First-principles data

Calculations on the (001) surface plane of NiRh4 [Immm] (film 13.2 angstroms in thickness) with DFT-PBEsol yield an average nearest-neighbour interatomic distance of 2.543 angstrom, a distance between the top and bottom atomic planes of the slab of 11.48 angstrom and a separation of the closest pair of atoms of 2.505 angstrom.

With DFT-PBEsol, we obtain for the (110) surface of Sr4Mg5La [P4/mmm] (8.6 Å film) a surface formation energy of 0.60 J m⁻².

With DFT (LDA), we obtain for ordered NbS0.5Se0.5Te [P3m1] (remark: doubtful: the cell's symmetry or starting geometry may have kept it from a lower structure) a density of states within about 0.4 eV of the Fermi energy of 0.721 states/eV per atom.

Calculations on the point defect Ga(Sb) in A15 V3Sb (1 of 8 replaced) with HSEsol yield a density of states within about 0.4 eV of the Fermi energy of 0.504 states/eV per atom.

Calculations on the neutral point defect O(i) in Bi3GaHf2 [P-4m2] (24 atoms per supercell) with r2SCAN+D3(BJ)-ATM yield a density of states within about 0.4 eV of the Fermi energy of 0.409 states/eV per atom.

Calculations on AlCo3Sc2 [P6_3/mmc] with DFT-PBEsol yield a heat of formation of -0.47 eV atom⁻¹.

With DFT-PBEsol, we obtain for the (0001) surface of Fe3Si [P63/mmc] (4.1 Å film) a density of states within about 0.2 eV of the Fermi energy of 1.083 states/eV per atom, a spin polarization near the Fermi level of 10.91 %, a largest atomic spin magnetic moment of 1.875 μ_B and an orbital magnetic moment μ_L of the most magnetic species of 0.049 μ_B.

Calculations on SnAu2SrSe2S2 [C2] with DFT-PBEsol yield an average nearest-neighbor distance around Se (CN = 2) of 2.509 angstrom and an average nearest-neighbor distance around S (CN = 2) of 2.384 angstrom.